ScF3(100) (5-fold-coordinated site), ligand transfer F* + TiCl4 → Cl* + TiFCl3, which hands Cl to a top Sc atom (originally bonded to 5 F; already with 1 Cl in place of as many F), 1.62 nm² cell by RPBE//r²SCAN+rVV10 (remark: not checked against measurements; other bonds change too) -> E_rxn, isolated reactants to isolated products 0.09 eV
reaction Al(C2H5)2(EtCp)* → Al(C2H5)(EtCp)* + C2H5* on Al-terminated NiAl(100) by RPBE//rev-vdW-DF2 (remark: this method puts whole depositions too far uphill; an adsorbate's ring lies on the surface, and has nearly left its metal) -> ΔE_rxn (species adsorbed separately) -0.52 eV
Ge(100)-(2×1), with one I on each dimer atom, etch step (*Ge)2(*GeI)GeI + H(g) → Ge-H-Ge, with the radical bridging the two atoms whose bond has parted (H• breaking the Ge-Ge back bond), 1.28 nm² cell by RPBE//r²SCAN+rVV10 (remark: not checked against measurements; a structure isn't fully relaxed; its electronic state is in doubt) -> energy of reaction, separated reactants to product -1.11 eV
H loss from HCO* to give CO* and H* on the Si-terminated (210) facet of HfSi (axis convention b < c < a) by RPBE//rev-vdW-DF2 (remark: not checked against measurements) -> ΔE_rxn (species adsorbed separately) 0.24 eV
elementary step CH3CH2I* → CH2CH2I* + H* on CH2CHCHCH2-covered Mo(110) with 1.8 preadsorbed CH2CHCHCH2 per nm², 1.12 nm² cell by r²SCAN+rVV10//rev-vdW-DF2 (remark: not checked against measurements; an adsorbed state may be short-lived; the layer has a lower arrangement that the search missed) -> ΔE_rxn (species adsorbed separately) -0.70 eV
breakdown of CHCHCCHCHCHCO already adsorbed on rhodium (100) into CHCHCHCCHCH* and CO* by rev-vdW-DF2 (remark: not checked against measurements) -> ΔE_rxn (species adsorbed separately) -0.27 eV
decomposition of chemisorbed or physisorbed CH2 to surface-bound CH and H on Co/Si-terminated CoSi2(110) by RPBE//rev-vdW-DF2 (remark: not checked against measurements) -> ΔE_rxn (species adsorbed separately) 0.45 eV
amorphous Zr2Al2O7 network, reaction Zr-O + HCl → Zr-Cl + H-O of one molecule with one Zr-O bond, mean over 3 typical bonds by rev-vdW-DF2 on r²SCAN+rVV10 geometries (remark: the same calculation in r2SCAN+rVV10 missed its lab check on reaction energies; a learned potential made the glass; the search is unsure in glasses with a metal; many such bonds gave no path; at some sites the attacked bond doesn't fully break; at some sites it includes a lasting rearrangement of the glass) -> energy change on reaction, starting from the free gas and the gas-free glass (negative when favoured) 2.22 eV